Simulation summary

SrMgGe2 [Pnma]
functional: DFT (r2SCAN)
ΔH_f: -0.50 eV/atom

Ba2MgPt4Ga3 [P-4m2]
functional: DFT (r2SCAN)
shear modulus G: 17.2 GPa
Young's modulus E: 48.4 GPa
negative ratio of transverse to axial strain: 0.41
mass density: 10 g/cm^3
bulk modulus: 85.3 GPa
Ranganathan–Ostoja-Starzewski anisotropy index: 5.7

PdSe [P63/mmc]
functional: DFT (r2SCAN)
number of 4d electrons per palladium atom in filled states: 9.0
DOS-weighted average of E − E_F over occupied Pd 4d states: -3.13 eV
number of 4p electrons per selenium atom in filled states: 4.3
DOS-weighted average of E − E_F over occupied Se 4p states: -4.23 eV

B2 YIr [Pm-3m]
functional: DFT (r2SCAN)
avg. Bader vol. (Y): 13.6 Å3
avg. Bader vol. (Ir): 26.3 Å3

Cr2FeGeN [Pmm2]
functional: r2SCAN with spin–orbit coupling
magnetocrystalline anisotropy coefficient: 1.09 MJ/m³
magnetocrystalline anisotropy (MCA): 0.14 meV per magnetic atom

K2PuTiTe4 [P2/m]
functional: r2SCAN+rVV10
ΔH_f: -1.22 eV/atom

Ba3Pd2Zn3 [Cmcm]
functional: DFT (r2SCAN)
Drude plasma frequency: 2.49 eV
√⟨v_F²⟩: 3.48 ×10⁵ m/s
figure of merit ρ_0λ: 30.1 ×10⁻¹⁶ Ω m²
lowest Drude plasma frequency: 1.81 eV
largest principal plasma frequency: 3.01 eV
product of resistivity and electron mean free path along the most favourable axis: 21.8 ×10⁻¹⁶ Ω m²

HfTi2Rh [P4/mmm]
functional: DFT (r2SCAN)
resistivity–mean free path product along the worst axis: 12.6 ×10⁻¹⁶ Ω m²

NiPd2Zn3 [P4/mmm]
functional: DFT (r2SCAN)
L*: 79
a*: 3
CIELAB b*: 3
chroma (C*_ab): 5

1T-palladium disulfide [P-3m1]
functional: r2SCAN+rVV10
volume-normalized absorption cross section of a small nanosphere in water (400–700 nm): 12 μm²/μm³
volume-normalized absorption cross section of a small nanosphere in water (700–1350 nm): 3.9 μm²/μm³

double perovskite Sm2CoMnO6
functional: r2SCAN+U
avg. Bader vol. (Sm): 14.5 Å3
avg. Bader vol. (Co): 8.4 Å3
avg. Bader vol. (Mn): 6.6 Å3
avg. Bader vol. (O): 11.6 Å3

Tl2NpO2Cl4 [C2/m]
functional: r2SCAN+rVV10
effective electron mass in the b direction: 2.9 m_e
electron effective mass at 3° from the c axis: 39 m_e